Simulation summary

a-InGaZnO₄ (6.9 OH/nm²), band of the Si-H stretch of SiH2 bonded to two O (the lower in wavenumber of 2 such; one mode per cell) at the reacting site after the step O-H* + O-SiH3* → (O)2SiH2* + H2 (earlier: SiH3(NiPr2) binds at O-H and loses NiPr2 as HNiPr2), simulation cell of 1.2 nm² / DFT (PBEsol) (remark: such values missed their lab check in r2SCAN+rVV10; one small patch, and a learned potential made the glass; the product may have lower forms) / harmonic frequency 2038 cm^-1
α-cristobalite SiO2(101) with 4.9 single silanols per nm², gain peak (mostly the O-H stretch of hydrogen-bonded OH bonded to Si) in the infrared difference spectrum (after less before, reacting groups only, field normal to the surface, 20 cm-1 line width) of the step O-HfCl3* + H2S → O-HfCl2(SH)* + HCl (earlier: HfCl4 binds at O-H and loses Cl as HCl), 1.6 nm² cell / r2SCAN+rVV10 (remark: such values missed their lab check in r2SCAN+rVV10; the product may have lower forms) / harmonic frequency 3396 cm^-1
β-Si₃N₄(0001) surface terminated with 6.0 NH₂ and 6.0 NH per nm², band of the N-H stretch of hydrogen-bonded NH bonded to two Si (the higher in wavenumber of 2 such; one mode per cell) at the reacting site before the step N-H* + N-Hf(NH2)3* → (N)2Hf(NH2)2* + NH3 (earlier: HfCl4 binds at N-H and loses Cl as HCl, then NH3 replaces the grafted group's Cl with NH2, releasing HCl (three times)), simulation cell of 1.5 nm² / DFT (PBEsol) (remark: such values missed their lab check in r2SCAN+rVV10) / harmonic frequency 2979 cm^-1
polar orthorhombic HfO₂ (Pca2₁), Mg–Si complex (Mg_Hf–Si_Hf), charge -2, C1 symmetry, local vibrational mode: the highest of 2, mainly a stretch of O-Si / PBEsol at r2SCAN's lattice (remark: its lab check passed, but had no case like this; the structure may be metastable in r2SCAN) / harmonic vibrational frequency 813 cm^-1
pristine GaN(10-10), band of the antisymmetric Ga-N stretch of N bonded to three Ga and Hf (mixed with the symmetric Hf-N stretch of N bonded to three Ga and Hf; the highest in wavenumber of 3 such; one mode per cell) at the reacting site after the step Hf(NMe2)4 → Hf(NMe2)3* + NMe2*, simulation cell of 1.0 nm² / DFT (PBEsol) (remark: the product may have lower forms) / harmonic frequency 722 cm^-1
fully OH-passivated Si(111) (one group on each first-layer atom), band of the torsion of OH bonded to Si (mixed with the motion of the slab's own bonds; 5 modes per cell) at the reacting site before the step O-H* + HfCl4 → O-HfCl3* + HCl, simulation cell of 1.2 nm² / rev-vdW-DF2 (remark: an idealized termination; less sure, as it couples to atoms that were held) / intensity-weighted average harmonic wavenumber 324 cm^-1